formula & symmetry & system & theory & result & experiment \\
\hline
CaCdSi2O4(OH)4 & P1 & - & r²SCAN+rVV10 & density 3.72 g/cc; decomposition energy (negative if stable) 20 meV atom⁻¹; atomisation energy per atom 5.01 eV/atom & - \\
MnPtGe & Pnma & no spin & r2SCAN & density 13.24 g/cc; atomisation energy per atom 4.16 eV/atom; D(E$_{F}$) 0.91 per eV per atom & - \\
cubic NdMgRh$_{4}$ & No. 216 & - & r2SCAN & density 9.31 g/cc; decomposition energy (negative if stable) 30 meV atom⁻¹; D(E$_{F}$) 0.81 per eV per atom & - \\
tetragonal Be$_{2}$SeI$_{2}$ & No. 119 & - & r2SCAN & density 4.41 g/cc; decomposition energy (negative if stable) 43 meV atom⁻¹; atomisation energy per atom 3.26 eV/atom & - \\
YRh2Si2 & I4/mmm & - & r2SCAN & density 7.17 g/cc; decomposition energy (negative if stable) -101 meV atom⁻¹; atomisation energy per atom 6.06 eV/atom; D(E$_{F}$) 0.45 per eV per atom & - \\
orthorhombic IBr (iodine monobromide) & No. 63 & - & optB86b-vdW & density 4.73 g/cc; decomposition energy (negative if stable) -20 meV atom⁻¹ & IBr (Cmc21): density 4.4135 g/cm³ (283 K) \\
orthorhombic LuCoSn & No. 62 & - & r2SCAN & density 9.84 g/cc; decomposition energy (negative if stable) 5 meV atom⁻¹; atomisation energy per atom 4.55 eV/atom; D(E$_{F}$) 0.57 per eV per atom & - \\
orthorhombic CsNbB$_{2}$O$_{6}$ & No. 31 & - & r²SCAN+rVV10 & density 3.94 g/cc; decomposition energy (negative if stable) -12 meV atom⁻¹; atomisation energy per atom 6.47 eV/atom & - \\
orthorhombic TiSrNa$_2$Se$_4$ & Fddd & - & PBE & density 3.70 g/cc; atomisation energy per atom 3.79 eV/atom & - \\
CrF4 & Cc & - & r²SCAN+U & density 2.33 g/cc; decomposition energy (negative if stable) 44 meV atom⁻¹ & CrF4 (amorphous): density 2.89 g/cm³ \\
rhombohedral KLuO$_{2}$ & No. 166 & - & r2SCAN & density 6.67 g/cc; decomposition energy (negative if stable) -169 meV atom⁻¹; atomisation energy per atom 5.70 eV/atom & - \\
DyIrSn & P-62m & - & r2SCAN & density 12.53 g/cc; decomposition energy (negative if stable) -100 meV atom⁻¹; D(E$_{F}$) 0.63 per eV per atom & - \\